DFT results

When the H-transfer step from adsorbed CH3C(O)2CHC(CH)O to the Ru(10-11) surface, CH3C(O)2CHC(CH)O* → CH3C(O)2CHC(C)O* + H* is calculated with RPBE//rev-vdW-DF2, the E_a from the adsorbed reactant is 0.48 eV.